amorphous GaZnO_x (Ga/Zn = 1/1), O atom (neighbours Ga at 1.88 Å (which has 4 O), Zn at 2.01 Å (4 O), Zn at 2.04 Å (4 O), Zn at 2.07 Å (4 O); 3.14 Å from the defect) at an O vacancy (charge +2; the missing O was bonded to 2 Ga and 1 Zn; nearest metals Ga at 3.0 Å, Zn at 3.0 Å, Ga at 3.0 Å, Ga at 3.0 Å and Ga at 3.7 Å), 1 eV smearing, energy calibration from the experimental ZnO peak position
functional: LAK with a full core hole on r2SCAN geometries
remark: such values missed their lab check; a learned potential made the glass; includes a lasting rearrangement of the glass
O K-edge onset energy (σ = 0.25 Mb): 532.43 eV
O K-edge absorption centroid position in the 528–548 eV window: 538.43 eV
energy of the 1st of 2 peaks in the oxygen K-edge X-ray absorption spectrum: 535.2 eV
energy of the 2nd of 2 maxima in the oxygen K-edge X-ray absorption spectrum: 541.1 eV

amorphous In-Ga-Zn oxide (In:Ga:Zn = 4:1:1), O atom (bonded to 3 In and 1 Ga at 1.93 to 2.24 Å), defect-free, quenched sample 5
functional: r²SCAN
remark: such values missed their lab check; a learned potential made the glass; the sign means little, as η is near 1
NQCC C_Q for ¹⁷O: 1.80 MHz
η_Q: 0.93